Computed values

formula & case & theory & remark & d$_{TS}$(Al–C), reacting atoms [angstrom] & d$_{TS}$(Al–W), reacting atoms [angstrom] & d$_{TS}$(C–W), reacting atoms [angstrom] \\
\hline
bare tungsten(110) & reaction AlMe2(OiPr) → AlC4H10O* + CH3* (AlMe2(OiPr) = isopropoxodimethylaluminium) at a full inhibitor layer of aniline (bound by aniline → C6H6N* + ½ H2; 2.7 per nm²), supercell area of 1.48 nm² & r2SCAN+rVV10 & an unconfirmed saddle; the inhibitors move aside, over an unknown barrier & 2.15 & 3.15 & 2.91 \\